First-principles data

r2SCAN meta-GGA gives Sr2Ca2MgCdP4 (#8) a mean distance from Mg to its 4 nearest neighbours of 2.605 Å and a mean distance from Cd to its 4 nearest neighbours of 2.660 Å.
HSE06 hybrid DFT predicts that MgZnSi2Sb2As2 (#5) has a mean distance from Mg to its 4 nearest neighbours of 2.685 Å and a mean distance from Zn to its 4 nearest neighbours of 2.598 Å.
HSE06 hybrid DFT gives Be2MgZn5S8 (Amm2) a mean distance from Mg to its 4 nearest neighbours of 2.424 Å.
r2SCAN meta-GGA gives MgCd3HgSeTe4 (#1) a mean distance from Mg to its 4 nearest neighbours of 2.741 Å.